Calculated properties

- an O vacancy near the interface of nitrided SiO2 on the polar faces of 4H-SiC, 5.4 Å into the amorphous SiO2 from interface 2, the C face, (000-1), of 4H-SiC against nitrided SiO2, at a site bonded to 2 Si: HISS (remark: one site in one model; shallow levels aren't counted; a lower state of another sort isn't counted) stable charge state in the p-type limit (E_F at the top of the 4H-SiC valence band) 2 e, q(E_F = E_C), 4H-SiC 0.00 e
- vacancy-compensated Pbcn-HfO2 containing 12.5 at.% Al and 6.25 at.% Ce on a cation basis with 3.12% of its O sites empty, fully relaxed, single Hf26Al4Ce2O62 SQS: r2SCAN (remark: not checked against measurements) minimum pseudocubic lattice parameter 4.905 angstrom, intermediate axis length of the pseudocubic unit cell 5.190 angstrom, longest pseudocubic lattice constant 5.650 angstrom
- bare NiSi(010), in the setting Pnma, whose b is the shortest axis, reaction MoCl5 → MoCl4* + Cl* at a full inhibitor layer of aniline (bound by aniline → C6H6N* + H*; 2.7 per nm²), 1.13 nm² cell: r²SCAN+rVV10 (remark: not checked against measurements; an unconfirmed saddle; the slab has a lower form) transition-state energy referenced to the reactants at infinite separation -2.30 eV, activation energy E_a referenced to the adsorbed state 0.36 eV
- Si–Ge bond cleavage in SiH2(OH)-GeH3 (a cluster model of SiGe) by F⁻ in aqueous solution, microsolvated by 3 extra waters, 1 mol/L etchant, associative route: ωB97M-V/C-PCM//B3LYP-D4 (remark: this method missed its lab check; no saddle was found, so a constrained structure stands in for it) G(TS1) − G(separated reactants) for Si–F formation at 25 °C 46.0 kJ/mol
- gas-phase dissociative electron attachment e⁻ + Mn(MeCp)(CO)3 → Mn(CO)3 + MeCp⁻: PBE0-D3(BJ)//ωB97X-D3(BJ) (remark: not checked against measurements; the double hybrid and the other functionals disagree) thermodynamic threshold (T = 0 K) 2.86 eV
- clean surface of InGaZnO4 in the amorphous phase, surface Ga atom (bonded to 4 O, and to O of the adsorbate; 2.2 Å below the adsorbate-free surface's top heavy atom) beside intact adsorbed RuO4, surface coverage 0.86 nm⁻²: PBEsol ΔSCF on r²SCAN+rVV10 geometries (remark: its lab check passed, but had no case like this; one small patch, and a learned potential made the glass) Ga 2p3/2 relative binding energy (substrate line set to zero) 0.56 eV
- gas-phase reaction IrH(CO)4 → Ir(CO)4 + H: a collision-limit estimate on ωB97M(2)//PBE0-D3(BJ) with Lindemann falloff (remark: not checked against measurements) log10(k_max / s⁻¹) at 300 °C in 100 Pa N2, with k_max an upper bound on the rate constant -12.4
- the aqueous oxidation of the Si-Si bond of SiH2(OH)-SiH2OH (a cluster model of silicon) by H2O2, 3 further explicit waters, etchant at 1 mol/L, multistep oxidation: DLPNO-CCSD(T)/CBS//B3LYP-D4 plus ωB97M-V/SMD solvation (remark: this method missed its lab check; the change with temperature is unreliable) log10 of the per-bond transition state theory rate in s⁻¹ at 80 °C in 1 M etchant -3.2